Crystal; Symmetry; Case; Method; Result
Ga2Al3As3Sb2; Imm2; +3% biaxial strain in the (001) plane; DFT-r2SCAN; min. optical phonon freq. at Γ (imag. as negative) 57.19 cm⁻¹
Al2SeSTe; Cc; -; SevenNet-l3i5 (machine-learned potential); min. optical phonon freq. at Γ (imag. as negative) 41.14 cm⁻¹
Pb5SnS5Te; P3m1; -2% biaxial strain in the (11-20) plane; rVV10; min. optical phonon freq. at Γ (imag. as negative) 22.07 cm⁻¹
Mo2WB6; R-3m; -; DFT-HSE06; min. optical phonon freq. at Γ (imag. as negative) 120.3 cm⁻¹
Ga7N2P5; R3m; -; SevenNet-l3i5 (machine-learned potential); min. optical phonon freq. at Γ (imag. as negative) 41.78 cm⁻¹
SrPtWO6; P312; on the lattice of BaPtWO6; DFT-r2SCAN; "min. optical phonon freq. at Γ (imag. as negative) 83.21 cm⁻¹; one-third of the trace of the high-frequency dielectric tensor 4.616; orientationally averaged refractive index in the long-wavelength limit 2.148; optical anisotropy Δn (ne − no) -0.575"
scheelite-type CaMoO4; I41/a; +1% biaxial strain in the (110) plane, other dimensions held; DFT-PBEsol; min. optical phonon freq. at Γ (imag. as negative) 104.1 cm⁻¹
W2RuNi; Pmm2; -; PET-OMat-S (machine-learned potential); min. optical phonon freq. at Γ (imag. as negative) 54.08 cm⁻¹